Calculated properties

r²SCAN+rVV10 run on SrCaBe2O4 (space group I-4), (110) surface finished: specific surface energy = 0.65 J/m^2
r²SCAN run on magnesium zirconium nitride MgZr3N (space group Pm-3m), (111)-oriented surface finished: specific surface energy = 1.90 J/m^2
r²SCAN run on magnesium cadmium sulfide Mg3CdS4 (space group P-43m), (110)-oriented surface finished: specific surface energy = 0.63 J/m^2
r²SCAN run on Zr2VAl3 intermetallic (space group Cmcm), (110)-oriented surface finished: specific surface energy = 1.82 J/m^2
r²SCAN run on V5NiRh2 intermetallic (space group P-4m2), (210)-oriented surface finished: specific surface energy = 2.59 J/m^2
r²SCAN run on AgZn2AlO4 (space group Pmn21), (230) surface finished: specific surface energy = 0.90 J/m^2
r²SCAN run on Ca2BCN (space group Cmcm), (010)-oriented surface finished: specific surface energy = 0.93 J/m^2
r²SCAN run on manganese ruthenium telluride MnRuTe (space group F-43m), (331)-oriented surface finished: specific surface energy = 1.09 J/m^2
r²SCAN run on hafnium osmium tin silicide Hf2Os4SnSi (space group P4/mmm), (113)-oriented surface finished: specific surface energy = 2.44 J/m^2
r²SCAN+rVV10 run on WO2F2 (space group R3c), (0001)-oriented surface finished: specific surface energy = 0.58 J/m^2
r²SCAN run on Ti6Ru3ZnAl2 intermetallic (space group I4/mmm), (103)-oriented surface finished: specific surface energy = 1.91 J/m^2
r²SCAN run on TiMnCo (space group Cmcm), (112) surface finished: specific surface energy = 2.46 J/m^2
r²SCAN run on NaSc2HfTaN5 (space group Cm), (001)-oriented surface finished: specific surface energy = 1.51 J/m^2
r²SCAN+rVV10 run on SnGe3Te4 (space group R3m), (10-14)-oriented surface finished: specific surface energy = 0.35 J/m^2
r²SCAN run on palladium selenide PdSe (space group R-3m), (0001)-oriented surface finished: specific surface energy = 0.15 J/m^2
r²SCAN run on hafnium niobium carbide Hf5NbC6 (space group P3_112), (10-13)-oriented surface finished: specific surface energy = 3.02 J/m^2
r²SCAN run on barium copper gallium sulfide Ba2CuGaS4 (space group I-4), (310)-oriented surface finished: specific surface energy = 0.45 J/m^2
r²SCAN+rVV10 run on ScZr2Ru4Bi intermetallic (space group I4/mmm), (101)-oriented surface finished: specific surface energy = 2.13 J/m^2
r²SCAN run on Zn2P2S6 (space group P-1), (01-2)-oriented surface finished: specific surface energy = 0.12 J/m^2
r²SCAN run on yttrium zirconium tin antimonide Y3Zr2Sn2Sb (space group Cmcm), (001)-oriented surface finished: specific surface energy = 1.27 J/m^2
r²SCAN run on gallium aluminum carbide Ga2Al2C (space group R-3m), (01-15)-oriented surface finished: specific surface energy = 0.91 J/m^2
r²SCAN run on Nb2Re intermetallic (space group I4/mmm), (105)-oriented surface finished: specific surface energy = 3.01 J/m^2
r²SCAN run on V6TcRu intermetallic (space group I4/mmm), (105)-oriented surface finished: specific surface energy = 3.36 J/m^2
r²SCAN run on cesium aluminum antimonide CsAlSb4 (space group Pnma), (101)-oriented surface finished: specific surface energy = 0.42 J/m^2